{"formula": "ZrMnRu2", "sg": "No. 123", "xc": "r2SCAN + SOC", "magnetocrystalline anisotropy K [MJ/m³]": -0.047, "magneto-crystalline anisotropy energy E_MCA [meV per magnetic atom]": -0.018}
{"formula": "V2Co3Ru", "sg": "No. 65", "xc": "r2SCAN + SOC", "magnetocrystalline anisotropy K [MJ/m³]": 0.39, "magneto-crystalline anisotropy energy E_MCA [meV per magnetic atom]": 0.057}
{"formula": "NiPd8Pt2", "sg": "No. 12", "xc": "r2SCAN + SOC", "magnetocrystalline anisotropy K [MJ/m³]": 2.25, "magneto-crystalline anisotropy energy E_MCA [meV per magnetic atom]": 2.3, "anisotropy field Ba [T]": 18, "magnetic hardness parameter": 5.32, "theoretical maximum energy product [kJ/m³]": 20}
{"formula": "Fe6RhPd", "sg": "No. 65", "xc": "r2SCAN + SOC", "magnetocrystalline anisotropy K [MJ/m³]": 0.68, "magneto-crystalline anisotropy energy E_MCA [meV per magnetic atom]": 0.072, "anisotropy field Ba [T]": 0.78, "magnetic hardness parameter": 0.42, "theoretical maximum energy product [kJ/m³]": 873}
{"formula": "Zr2CoZn3", "sg": "No. 166", "xc": "r2SCAN + SOC", "magnetocrystalline anisotropy K [MJ/m³]": 0.097, "magneto-crystalline anisotropy energy E_MCA [meV per magnetic atom]": 0.058}
{"formula": "SrCoNi", "sg": "No. 74", "xc": "r2SCAN + SOC", "magnetocrystalline anisotropy K [MJ/m³]": 0.33, "magneto-crystalline anisotropy energy E_MCA [meV per magnetic atom]": 0.11, "anisotropy field Ba [T]": 2.2, "magnetic hardness parameter": 1.70, "theoretical maximum energy product [kJ/m³]": 29}
{"formula": "CrP2S6", "sg": "No. 146", "xc": "r2SCAN + SOC", "magnetocrystalline anisotropy K [MJ/m³]": -0.032, "magneto-crystalline anisotropy energy E_MCA [meV per magnetic atom]": -0.037}
{"formula": "Ta3Fe4Ga", "sg": "No. 166", "xc": "r2SCAN + SOC", "magnetocrystalline anisotropy K [MJ/m³]": 2.03, "magneto-crystalline anisotropy energy E_MCA [meV per magnetic atom]": 0.35}
{"formula": "CoRh5Ir4", "sg": "No. 123", "xc": "r2SCAN + SOC", "magnetocrystalline anisotropy K [MJ/m³]": 0.51, "magneto-crystalline anisotropy energy E_MCA [meV per magnetic atom]": 0.44}
{"formula": "NbCoAl2", "sg": "No. 123", "xc": "r2SCAN + SOC", "magnetocrystalline anisotropy K [MJ/m³]": -0.083, "magneto-crystalline anisotropy energy E_MCA [meV per magnetic atom]": -0.029}
{"formula": "V2FeAl", "sg": "No. 139", "xc": "r2SCAN + SOC", "magnetocrystalline anisotropy K [MJ/m³]": -0.29, "magneto-crystalline anisotropy energy E_MCA [meV per magnetic atom]": -0.032}
{"formula": "LaCo2AsN", "sg": "Cmcm", "xc": "r2SCAN + SOC", "magnetocrystalline anisotropy K [MJ/m³]": 0.27, "magneto-crystalline anisotropy energy E_MCA [meV per magnetic atom]": 0.061}
{"formula": "Sc5Co2Te", "sg": "No. 140", "xc": "r2SCAN + SOC", "magnetocrystalline anisotropy K [MJ/m³]": -0.16, "magneto-crystalline anisotropy energy E_MCA [meV per magnetic atom]": -0.080}
{"formula": "NbNi5Pt6", "sg": "No. 65", "xc": "r2SCAN + SOC", "magnetocrystalline anisotropy K [MJ/m³]": 1.35, "magneto-crystalline anisotropy energy E_MCA [meV per magnetic atom]": 0.28, "anisotropy field Ba [T]": 10, "magnetic hardness parameter": 4.00, "theoretical maximum energy product [kJ/m³]": 21}
{"formula": "V2Pd3Pt", "sg": "Pmm2", "xc": "r2SCAN + SOC", "magnetocrystalline anisotropy K [MJ/m³]": 1.35, "magneto-crystalline anisotropy energy E_MCA [meV per magnetic atom]": 0.36}
{"formula": "CrCoNi2", "sg": "No. 119", "xc": "r2SCAN + SOC", "magnetocrystalline anisotropy K [MJ/m³]": 0.31, "magneto-crystalline anisotropy energy E_MCA [meV per magnetic atom]": 0.042}